{"formula": "Nb2Ni", "sg": "I4/mcm", "case": "Zr at the Nb position, 1-in-16 replacement", "xc": "GGA-PBEsol", "density of states within about 0.4 eV of the Fermi energy [states/eV per atom]": 1.058}
{"formula": "Y3Sc5C2N2S4", "sg": "Cm", "xc": "r²SCAN+D3(BJ)", "calculated band gap Eg [eV]": 0.0}
{"formula": "Ca2BiF", "sg": "P21/c", "xc": "SevenNet-l3i5 (machine-learned potential)", "cell volume per atom [Å³ per atom]": 28}
{"formula": "Ag2HgGeSSe3", "sg": "Cm", "xc": "r²SCAN+SOC", "remark": "doubtful: the gap is so narrow that the bands may be crossed or inverted", "calculated band gap Eg [eV]": 0.1}
{"formula": "SrCa3Sn2O8", "sg": "Amm2", "xc": "HSE", "calculated band gap Eg [eV]": 4.6}
{"formula": "BaLa2FeS5", "sg": "I4/mcm", "xc": "r²SCAN", "maximum spin magnetic moment on a single atom [μB]": 3.330}
{"formula": "Ir4Cu", "sg": "I4/m", "xc": "SevenNet-l3i5 (machine-learned potential)", "c44 [GPa]": 146.1, "Poisson's ratio (Hill)": 0.363}
{"formula": "AgZnVO4", "sg": "I-4", "case": "(100) face, 5.1 Å thick layer", "xc": "GGA-PBEsol", "specific surface energy [J m-2]": 0.5}